Simulation summary

the reaction Rh(C2H4)2(acac)* → Rh(CH3C(O)CHC(CH2)O)(C2H4)2* + H* on Rh(111) precovered with 10.2 Si per nm² (1.57 nm² cell, acac: acetylacetonate) was studied in RPBE//rev-vdW-DF2 (remark: the surface itself rearranges; the clean surface's value is doubtful; it binds differently on the clean surface), where its energy of the transition state less that on the clean surface, both relative to the gas equals -1.33 eV.